Calculated properties

At the HSE06+D3(BJ) level, trigonal Ti<sub>2</sub>ZrHfS<sub>8</sub> in #156 (-2% uniaxial strain along [11-20]) shows a calculated bandgap of 0.9 eV.
At the GGA-PBEsol level, orthorhombic AuPdRuV in #47 shows a ΔH<sub>f</sub> of 0.0 eV atom⁻¹.
According to GGA-PBEsol, W6IrNi in Pm-3 has a ΔH<sub>f</sub> of 0.1 eV atom⁻¹.
According to HSE06, orthorhombic Al<sub>2</sub>ZnPdEu in #42 has a magnetic moment of 1.4 Bohr magnetons per atom.
According to PET-OMat-S+D3(BJ) (machine-learned potential), trigonal AlGa<sub>5</sub>N<sub>2</sub>P<sub>4</sub> in #156 (remark: without LO-TO splitting) has a highest-frequency Γ mode without LO–TO splitting of 605 cm^-1.
According to r²SCAN, trigonal GaIn<sub>2</sub>Na<sub>3</sub>O<sub>6</sub> in #162 (+2% uniaxial strain along [0001]) has a lowest zone-centre optic mode frequency (negative when imaginary) of 78.83 cm^-1, a relative permittivity ε<sub>r</sub> (electronic contribution, averaged over directions) of 3.475, a polarization-averaged long-wavelength refractive index of 1.864 and a double refraction (n<sub>e</sub> − n<sub>o</sub>) of -0.190.
At the r²SCAN level, monoclinic Na<sub>2</sub>KPO<sub>3</sub>S in #8 (-1.5% biaxial strain in the (001) plane) shows a lowest zone-centre optic mode frequency (negative when imaginary) of 94.18 cm^-1, a relative permittivity ε<sub>r</sub> (electronic contribution, averaged over directions) of 2.664 and a polarization-averaged long-wavelength refractive index of 1.632.
At the GGA-PBEsol level, tetragonal TlAgCs<sub>2</sub>Cl<sub>5</sub>F in #107 (remark: doubtful: the cell and its end members may not have kept one structure) shows an energy of mixing ΔE<sub>mix</sub> (reference states: Cs<sub>2</sub>AgTlF<sub>6</sub> and Cs<sub>2</sub>AgTlCl<sub>6</sub>, both in space group Fm-3m) of 13.98 meV per atom.
At the r²SCAN+rVV10 level, rhombohedral CeOHI in #166 shows a reciprocal of the direction-averaged inverse hole effective mass of 1.404 m0.
At the GGA-PBEsol level, triclinic Zr<sub>4</sub>As<sub>3</sub>PTe<sub>2</sub>Se<sub>2</sub> in #1 shows an isotropic aggregate V<sub>S</sub> of 3.162 km s⁻¹ and a Debye temperature derived from elastic moduli of 379.2 K.
At the EV93 level, Hf2VS3Te3 in P3m1 (on the lattice of Hf2NbS3Te3) shows a calculated bandgap of 0.0 eV.
According to GGA-PBEsol, tetragonal In<sub>2</sub>Ru in #123 has a volume per atom of 21 A^3/atom.
At the r²SCAN level, tetragonal Pb<sub>5</sub>S<sub>2</sub>Se<sub>3</sub> in #139 (-1.5% biaxial strain in the (001) plane) shows a strain energy of 6.040 meV per atom and an avg. in-plane stress (+ = tension) of -2.369 GPa.
At the PET-OMat-S (machine-learned potential) level, trigonal Au<sub>2</sub>MgSrSi<sub>2</sub> in #164 shows a volume per atom of 21 A^3/atom.
According to LDA, tetragonal Al<sub>7</sub>CdLa<sub>2</sub> in #99 (remark: doubtful: the average over energy may be far from the value at the Fermi level itself, and can even change the other way) has a N(E) within ~0.2 eV of E<sub>F</sub> of 0.467 states/eV per atom.
According to HSE06, tetragonal Cd<sub>4</sub>MgO<sub>5</sub> in #82 (-1.5% uniaxial strain along [001]) has a lowest zone-centre optic mode frequency (negative when imaginary) of 87.43 cm^-1.